Formula  Symmetry  System  Functional  Near-Fermi-level density of states (DOS, window half-width ≈ 0.2 eV) [states/eV per atom]
FeSi-type chromium monosilicide  -  -  WC  1.027
tantalum hemicarbide  -  (11-20) film, about 8 Å thick, with Nb for the outermost Ta  PBEsol  0.807
nickel(II) telluride  -  (10-10) film, about 10 Å thick  PBEsol  0.587
ordered Zr₀.₅Ti₀.₅Si(010) surface  Pmn2₁  20.1 Å film  PBEsol  0.479